DFT results

surface reaction CF4_ads → CF3_ads + F_ads on single-crystal Ru(0001); harmonic transition-state theory on RPBE//rev-vdW-DF2; log10 of the rate constant of the forward reaction in s⁻¹ at 200 °C -4.7; log10 of the rate constant of the forward reaction in s⁻¹ at 300 °C -1.5; log10 of the rate constant of the forward reaction in s⁻¹ at 400 °C 0.8; log10 of the reverse rate constant in s⁻¹ at 300 °C, per site at unit coverages -2.0; log10 of the reaction probability per incident gas molecule at 300 °C -17.1
gaseous ScFCl2, name: dichlorofluoroscandium; ωB97X-D3(BJ); zero-point vibrational energy (ZPVE) 0.119 eV
hydroxylated m-ZrO2(-111) slab carrying 4.5 bridging OH per nm², reaction MoCl5 → MoCl4* + Cl*, 1.33 nm² cell; ωB97M-V//r2SCAN+rVV10 (remark: r2SCAN+rVV10 missed its lab check on barriers; an unconfirmed saddle; includes a rearrangement of the surface; other bonds change too; the saddle may be that of another motion); activation barrier from the adsorbed state 0.32 eV
amorphous oxide of In and Ga in the atomic ratio 1:1, O atom (bonded to 2 In and 1 Ga; to 3 In and 1 Ga without the defect; 2.84 Å from the defect) at an O vacancy (charge +2; the missing O was bonded to 1 In and 2 Ga; nearest metals In at 2.1 Å, Ga at 2.2 Å, Ga at 2.3 Å, Ga at 2.7 Å and Ga at 3.2 Å); DFT-r2SCAN (remark: not checked against measurements; a learned potential made the glass; includes a lasting rearrangement of the glass; without the cell's charged background, about 0.2 eV higher per unit of positive charge; with the core hole its sign may differ); initial-state O 1s core-level shift (CLS) from the mean O binding energy in the defect-free film -0.60 eV; initial-state contribution to the O 1s binding energy shift, referenced to the same atom with no defect present -0.27 eV
the aqueous oxidation of the Si-Si bond of SiF3-Si(SiH3)3 (a cluster model of silicon) by HO2⁻, 3 further explicit waters, etchant at 1 mol/L, multistep oxidation; PBE0-D3(BJ)/SMD//B3LYP-D4 (remark: this method missed its lab check; no saddle was found, so a constrained structure stands in for it); G(TS1) − G(separated reactants) for Si–O formation at 25 °C 25.9 kJ/mol
the gas-phase reaction SiF2I2 → SiF2 + I2; transition-state theory on PBE0-D3(BJ) with Lindemann falloff (remark: the same calculation in ωB97M-V missed its lab check on main-group rates); log10 of the rate constant in s⁻¹ at 300 °C in 100 Pa of N2 -14.6
pair of neutral Zn and Sb atoms in vacuum, lowest electronic state found, relative to the separate atoms; scalar-relativistic LDA (remark: not checked against measurements); interatomic potential energy U(r) at r = 1.3 Å 40.96 eV; interatomic potential energy U(r) at r = 1.4 Å 26.16 eV; interatomic potential energy U(r) at r = 1.5 Å 16.63 eV; interatomic potential energy U(r) at r = 1.6 Å 10.40 eV; interatomic potential energy U(r) at r = 1.8 Å 3.603 eV; interatomic potential energy U(r) at r = 2 Å 0.729 eV
BI3* on Mo(321); r2SCAN+rVV10//rev-vdW-DF2 (remark: the same calculation in rev-vdW-DF2 missed its lab check on binding energies; an adsorbate has partly split; some starts fell apart, so it may be short-lived); adsorption free energy in the harmonic approximation at 200 °C and 10 Pa -1.47 eV; adsorption free energy in the harmonic approximation at 300 °C and 10 Pa -1.22 eV; adsorption free energy in the harmonic approximation at 400 °C and 10 Pa -0.98 eV